Computed values

optB88-vdW gives neutral V(Au) in Mg₄Sc₅Au (P4/mmm) (40-atom simulation cell, with respect to the elemental phases) (remark: doubtful: it includes the strain energy of another functional's geometry) a defect formation energy of 2.72 eV.

HSE06 predicts that a neutral Ir vacancy in IrGe4 (C2/c) (30-atom cell, Ir-rich) (remark: doubtful: it includes the strain energy of another functional's geometry) has a defect formation energy of 2.80 eV.

r2SCAN predicts that a neutral Cd vacancy (site 3 of 3) in Cd3ZnTe4 (Pm) (32-atom cell, from the pure elements) has a defect formation energy of 2.82 eV.

AM05 gives neutral Bᵢ in TiMo₂Al₂ (P4/mbm) (30-atom simulation cell, with respect to the elemental phases) (remark: doubtful: it includes the strain energy of another functional's geometry) a defect formation energy of -0.08 eV.

PBEsol gives a neutral S vacancy (site 2 of 2) in Cd2SSe (Pmm2) (24-atom cell, from the pure elements) a defect formation energy of 2.82 eV.

rVV10 gives neutral V(Te) (site 2 of 2) in TiTe₂ (P6₃mc) (24-site supercell, μ_Te at the Te-rich limit) a defect formation energy of 2.45 eV.

PBEsol predicts that a neutral N vacancy (site 3 of 4) in Al6N4PSb (Cm) (24-atom cell, from the pure elements) (remark: doubtful: it relaxed to a cell whose proportions differ from the given one's by over 8%) has a defect formation energy of 2.62 eV.

r2SCAN predicts that neutral V(B) in Mn₂FeB₂ (P4/mbm) (40-atom simulation cell, with respect to the elemental phases) has a defect formation energy of 1.85 eV.